1. potassium manganese uranium oxide K2MnU3O11 (R-3c): r2SCAN+U vibrational Helmholtz energy A_vib at 50 K 55 meV per atom, vibrational Helmholtz energy A_vib at 100 K 53 meV per atom, vibrational Helmholtz energy A_vib at 200 K 40 meV per atom, vibrational Helmholtz energy A_vib at 298 K 19 meV per atom, vibrational Helmholtz energy A_vib at 600 K -83 meV per atom, vibrational Helmholtz energy A_vib at 1000 K -275 meV per atom
2. zinc vanadium oxide ZnVO3 (Cmcm): r2SCAN+U average second-order on-site IFC of Zn atoms 160 N/m, average second-order on-site IFC of V atoms 586 N/m, average second-order on-site IFC of O atoms 237 N/m